At the DFT-r2SCAN level, ZrFeAl (Imma, #74) shows an interband ε2 (0.5 eV) of 51, an interband ε2 (0.75 eV) of 47, an interband ε2 (1 eV) of 38, an interband ε2 (1.25 eV) of 30, an interband ε2 (1.5 eV) of 25 and an interband ε2 (2 eV) of 20. At the r2SCAN+rVV10 level, La3PSe2 (C2/c, #15) shows an interband ε2 (3 eV) of 3.5 and an interband ε2 (5 eV) of 6.7. According to DFT-r2SCAN, ZrNiSi2 (Cmcm, #63) has an interband ε2 (3 eV) of 16 and an interband ε2 (5 eV) of 12. At the DFT-r2SCAN level, Mg2ZnAl (Cm, #8) shows an interband ε2 (0.5 eV) of 130, an interband ε2 (0.75 eV) of 74, an interband ε2 (1 eV) of 57, an interband ε2 (1.25 eV) of 52, an interband ε2 (1.5 eV) of 39 and an interband ε2 (2 eV) of 17. According to DFT-r2SCAN, SrMgPd4Sb2 (R-3m, #166) has an interband ε2 (3 eV) of 6.3 and an interband ε2 (5 eV) of 5.6. According to DFT-r2SCAN, CaIr2Al4 (Pnma, #62) has an interband ε2 (0.5 eV) of 90, an interband ε2 (0.75 eV) of 56, an interband ε2 (1 eV) of 48, an interband ε2 (1.25 eV) of 37, an interband ε2 (1.5 eV) of 25 and an interband ε2 (2 eV) of 16. At the DFT-r2SCAN level, Ca2ScPt7Si3 (I-4m2, #119) shows an interband ε2 (0.5 eV) of 45, an interband ε2 (0.75 eV) of 41, an interband ε2 (1 eV) of 37, an interband ε2 (1.25 eV) of 34, an interband ε2 (1.5 eV) of 29 and an interband ε2 (2 eV) of 23. According to DFT-r2SCAN, La3Mg4In4 (Immm, #71) has an interband ε2 (0.5 eV) of 27, an interband ε2 (0.75 eV) of 27, an interband ε2 (1 eV) of 31, an interband ε2 (1.25 eV) of 25, an interband ε2 (1.5 eV) of 30 and an interband ε2 (2 eV) of 28. According to DFT-r2SCAN, Mg6ZnAl2 (P-62m) has an interband ε2 (0.5 eV) of 85, an interband ε2 (0.75 eV) of 57, an interband ε2 (1 eV) of 50, an interband ε2 (1.25 eV) of 63, an interband ε2 (1.5 eV) of 52 and an interband ε2 (2 eV) of 23. At the DFT-r2SCAN level, SrPd5 (P6/mmm) shows an interband ε2 (3 eV) of 9.2 and an interband ε2 (5 eV) of 4.4. At the DFT-r2SCAN level, ZrNbHgC (P-3m1, #164) shows an interband ε2 (3 eV) of 13 and an interband ε2 (5 eV) of 8.7. According to DFT-r2SCAN, Ta2Co3Au2 (R-3m, #166) has an interband ε2 (0.5 eV) of 60, an interband ε2 (0.75 eV) of 53, an interband ε2 (1 eV) of 35, an interband ε2 (1.25 eV) of 29, an interband ε2 (1.5 eV) of 30 and an interband ε2 (2 eV) of 22.